{"formula": "reaction ZrCp2Cl* → ZrCpCl* + (Cp)* on Si-terminated ZrSi2(021) (axes c < a < b)", "xc": "rev-vdW-DF2", "remark": "this method puts whole depositions too far uphill", "ΔE_rxn (species adsorbed separately) [eV]": -0.49}
{"formula": "the reaction CCHCC* → CHC* + C2* on Ir(100)", "xc": "RPBE//rev-vdW-DF2", "remark": "not checked against measurements", "ΔE_rxn (species adsorbed separately) [eV]": 0.13}
{"formula": "otherwise clean Si(001)-(2×1) surface", "case": "reaction I* + H* → HI(g) (recombinative desorption) at facing atoms of two dimer rows (Si-I and Ge-H), slab model with a 2.36 nm² lateral cell", "xc": "rev-vdW-DF2//r2SCAN+rVV10", "remark": "not checked against measurements; a state with two lone dangling bonds may have a lower, spin-polarized form", "E_rxn to fully separated products [eV]": 1.88}
{"formula": "the reaction CH2CHCHCH2* → CH2CHCCH2* + H* on Rh(211) precovered with 5.6 O per nm²", "case": "1.07 nm² cell", "xc": "RPBE//rev-vdW-DF2", "remark": "not checked against measurements; the layer rearranges into a higher form than its reference, and a lower one may exist; the search may have missed a lower arrangement of the layer", "ΔE_rxn (species adsorbed separately) [eV]": 0.95}